DFT results

Formula	Space group	Theory	Atomic volume [Å³/atom]
HfSi3O8	Cmmm	PBE	9